Calculated properties

With DFT (r2SCAN), we obtain for Cd$_{2}$HfTiO$_{6}$ [R3] (uniaxial [0001] strain of +3%, laterally clamped) a calculated VBM–CBM gap of 3.37 eV.
With HSE06+D3, we obtain for CCl$_{3}$F$_{3}$Si [C2/m] a calculated VBM–CBM gap of 7.87 eV.
With HSE06@PBE, we obtain for Mo$_{4}$SSe$_{3}$Te$_{4}$ [Cm] a calculated VBM–CBM gap of 1.00 eV.
With PBE0@PBE, we obtain for ZrPtS$_{4}$ [P2/m] ((100) biaxial strain, ε = +1%) a calculated VBM–CBM gap of 1.97 eV.
Calculations on NaHgPS$_{4}$ [I-4] with DFT (r2SCAN) yield a calculated VBM–CBM gap of 2.59 eV.
Calculations on SnPtS4 [P-4m2] (+3% uniaxial strain along [001], other dimensions held) with DFT (PBEsol) yield a calculated VBM–CBM gap of 1.30 eV.
Calculations on Y2Pt4InGa [P-3m1] with hybrid DFT (HSE06) yield a calculated VBM–CBM gap of 0.00 eV.
With HSE03, we obtain for Zr$_{4}$PtIn$_{2}$Ga [I4/mmm] a calculated VBM–CBM gap of 0.00 eV.